DFT results

With transition-state theory on r²SCAN+rVV10, we obtain for the reaction Ru(dmbd)(CO)3 → Ru(dmbd)(CO)2* + CO (Ru(dmbd)(CO)3 = tricarbonyl(2,3-dimethylbutadiene)ruthenium) on chlorinated monoclinic HfO2(-111) slab with a terminal Cl density of 2.3 nm⁻² and a bridging Cl density of 6.9 nm⁻² (1.31 nm² cell, gas at 10 Pa) (remark: this method missed its lab check on sticking probabilities; includes the strain of a crowded layer) a base-10 logarithm of the per-site net rate in s⁻¹ at 150 °C, assuming no competing reactions of -14.3, a base-10 logarithm of the per-site net rate in s⁻¹ at 250 °C, assuming no competing reactions of -11.6, a base-10 logarithm of the per-site net rate in s⁻¹ at 350 °C, assuming no competing reactions of -9.7 and a base-10 logarithm of the per-site net rate in s⁻¹ at 450 °C, assuming no competing reactions of -8.4.